Calculated properties

* AlN(0001), with three F for every four top Al atoms, after replacing 4.0 N per nm² by 3 F each, 1.00 nm² cell: r2SCAN+rVV10 (remark: a rebuilt layer, which a real surface needn't reach; from a provisional projection; the polar slab has an unscreened field) mean F-Al ICOHP (added F bonded to 2 Al) -4.79 eV, mean F-Al bond order ICOBI (added F bonded to 2 Al) 0.36